Calculated properties

- Hf<sub>2</sub>GeSiO<sub>8</sub> in P-4m2, no. 115, +1% (001) biaxial strain: mBJ electron band mass 0.70 m0